DFT results

Crystal  Symmetry  Theory  Remark  net magnetic moment μ [μB/atom]
TaRuP  Pnma, #62  r²SCAN+rVV10  -  0.00
potassium tetrabromozincate  P2_1/m, #11  r²SCAN  -  0.00
La4Ru  I4_1/amd, #141  r²SCAN+rVV10  -  0.00
SrV4O10  P-1, #2  r²SCAN+rVV10  the magnetic order is undecided  0.13
ZrNbO4F  P222_1, #17  r²SCAN  -  0.00
Bi4TeSe2  R-3m  r²SCAN+D4  -  0.00
KInMo6S6  P-6, #174  r²SCAN  -  0.00
NbB3  C2/c, #15  GGA-PBEsol  -  0.00
CuNiMnO4  Imma, #74  r²SCAN+U  the magnetic order is undecided  0.00
NbSi  Pnma, #62  r²SCAN+rVV10  -  0.00
Cu(BF4)F  C2/c, #15  r²SCAN  -  0.00
ReHg8As7P8  P1, #1  r²SCAN+rVV10  -  0.00
fresnoite (Ba2TiSi2O8)  -  HSE  -  0.00
ScFeSi  Pnma, #62  r²SCAN  -  0.00
Hf4TiN5  C2/m  r²SCAN  -  0.00
CeRuAsN  P4/nmm, #129  r²SCAN  -  0.00
Mg8Cd7SnTe4Se12  P1, #1  HSEsol  -  0.00
Ba8Nb7ReO28  Cm, #8  r²SCAN  the magnetic order is undecided  0.05
Cu6Zn3Sn3Se4S8  Cm, #8  HSE  -  0.00
Ag3Au7  C2/m  r²SCAN  -  0.00
TlGa15N16  Im-3m, #229  r²SCANh  -  0.00
La16TiPd15Sb32  I-42m, #121  r²SCAN+rVV10  -  0.00
Mg3SeS2  P-3m1, #164  HSE  -  0.00
DyPdSn  Pnma  r²SCAN  4f moments left out  0.00